Calculated properties

Task: estimate the DD-PBE0 on HSE06 geometries result for $\mathrm{W_{Si}}$ in 4H-SiC (P6$_3$mc) (4H polytype, charge 0, spin 1, on the quasi-cubic site of Si, about C3v symmetry, nucleus: C with 4 Si at 1.88 to 1.89 Å, 4.88 Å from the atom with the most spin, mean of 3 alike).
Answer: isotropic HFCC for ¹³C 2.18 MHz, ¹³C anisotropic hyperfine parameter b (A∥ = a + 2b) 0.37 MHz and integrated spin magnetization in the atom's Voronoi volume 0.006 electrons